Simulation summary

compound, system, functional, remark, electron SBH at the interface on the tail side of the polarization vector [eV], n-type Schottky barrier with polarisation pointing towards the interface [eV], depth of the valence-band maximum below the electrode Fermi level (P away from the interface) [eV], hole Schottky barrier height with polarization pointing toward the interface [eV]
a shorted capacitor of tetragonal (P4mm) PbTiO3 (001) between SrO-ended SrRuO3(001) electrodes, "25 cation planes thick, ending in TiO2, cubic perovskite SrRuO3 strained to fit the film, abrupt single-domain model", spin-polarized r²SCAN+rVV10 on geometries relaxed without spin, "the same calculation in HSE06 missed its lab check; sensitive to spin; carriers spilled into the film in r2SCAN+rVV10, so barriers and fields reflect a pinned band edge, not the interface", 1.53, -0.30, 0.43, 2.26
a shorted capacitor of wurtzite AlN (0001) between Ta-ended TaC(111) electrodes, "8 cation planes thick, rock-salt TaC strained to fit the film, abrupt single-domain model", RPBE on r²SCAN+rVV10 geometries, the same calculation in HSE06 missed its lab check, 2.30, 1.52, 2.01, 2.79
short-circuited metal-ferroelectric-metal capacitor of P4mm BaTiO3(001) with RuO2-terminated SrRuO3(001) as the metal, "13 cation planes with BaO outermost, SrRuO3 (Pm-3m perovskite) strained to the film's in-plane cell, sharp-interface monodomain model", TASK on r²SCAN+rVV10 geometries, the same calculation in HSE06 missed its lab check; sensitive to spin, 1.17, 0.57, 1.42, 2.03
short-circuited metal-ferroelectric-metal capacitor of P4mm PbTiO3(001) with MoO2-terminated SrMoO3(001) as the metal, "17 cation planes with PbO outermost, SrMoO3 (Pm-3m perovskite) strained to the film's in-plane cell, sharp-interface monodomain model", PBEsol on r²SCAN+rVV10 geometries, "the same calculation in HSE06 missed its lab check; sensitive to the k-mesh; carriers spilled into the film in r2SCAN+rVV10, so barriers and fields reflect a pinned band edge, not the interface", 0.24, -0.59, 1.40, 2.24
a shorted capacitor of wurtzite Al0.75Sc0.25N (0001) between Ta-ended TaC(111) electrodes, "8 cation planes thick, ordered alloy with zigzag chains of the rarer cation, rock-salt TaC strained to fit the film, abrupt single-domain model", r²SCAN+rVV10, the same calculation in HSE06 missed its lab check, 1.65, 0.73, 2.33, 3.25
wurtzite-structured AlN(0001) thin film with titanium-terminated TiB2(0001) top and bottom electrodes shorted together, "ferroelectric: 8 cation layers, single domain, electrodes: AlB2-type TiB2 strained to the ferroelectric, interfaces: abrupt", r²SCAN+rVV10, the same calculation in HSE06 missed its lab check, 0.71, 2.66, 4.27, 2.32
a shorted capacitor of polar (Pca21) Hf0.5Zr0.5O2 (001) between W(110) electrodes, "8 cation planes thick, ordered alloy, at -1% biaxial strain, bcc W strained to fit the film, abrupt single-domain model, polarization counted from cubic fluorite", PBEsol with a finer k-mesh on r²SCAN+rVV10 geometries, the same calculation in HSE06 missed its lab check, 1.44, 1.63, 2.62, 2.43
a shorted capacitor of wurtzite Al0.67Sc0.33N (0001) between Pt(111) electrodes, "8 cation planes thick, ordered alloy with zigzag chains of the rarer cation, fcc Pt strained to fit the film, abrupt single-domain model, with 1/3 H added for each outermost cation at its top interface, polarized toward the top interface", HSE06 band edges on the r²SCAN+rVV10 line-up, this method missed its lab check, 2.22, 2.48, 2.04, 1.78
polar o-phase (Pca21) HfO2(001) with CoAl(110) top and bottom contacts shorted together, "8 cation monolayers, single-domain state, abrupt contacts to CsCl-type CoAl strained onto the film, P defined relative to centrosymmetric cubic fluorite", r²SCAN+rVV10, the same calculation in HSE06 missed its lab check; the electrode is strained by up to 7.3%, 1.73, 2.67, 3.31, 2.37
short-circuited metal-ferroelectric-metal capacitor of P4mm BaTiO3(001) with VO2-terminated SrVO3(001) as the metal, "17 cation planes with BaO outermost, SrVO3 (Pm-3m perovskite) strained to the film's in-plane cell, sharp-interface monodomain model", HSE06 band edges on the r²SCAN+rVV10 line-up, "this method missed its lab check; carriers spilled into the film in r2SCAN+rVV10, so barriers and fields reflect a pinned band edge, not the interface", 0.87, 0.25, 2.45, 3.07
(001)-oriented polar orthorhombic Hf0.5Zr0.5O2 (space group Pca2_1) between short-circuited (110)-oriented molybdenum electrodes, "8 cation planes thick, ordered alloy, bcc Mo strained to fit the film, abrupt single-domain model, polarization counted from cubic fluorite, with 1 O added for each outermost cation at its top interface, polarized toward the top interface", LDA on r²SCAN+rVV10 geometries, the same calculation in HSE06 missed its lab check, 1.28, 1.28, 2.71, 2.71
a shorted capacitor of wurtzite Al0.67Sc0.33N (0001) between Mo(110) electrodes, "8 cation planes thick, ordered alloy with zigzag chains of the rarer cation, bcc Mo strained to fit the film, abrupt single-domain model, with 1 N added for each outermost cation at its top interface, polarized toward the top interface", TASK on r²SCAN+rVV10 geometries, the same calculation in HSE06 missed its lab check, 1.46, 2.51, 2.59, 1.55